Calculations on O8PtS2 (C2/m) with LDA yield a mean atomic volume of 12.5 Å³ per atom. Calculations on Mg2Mn2S3Te (Cm) (up-up-down magnetic order) with PBEsol yield a calculated E_gap of 0.59 eV.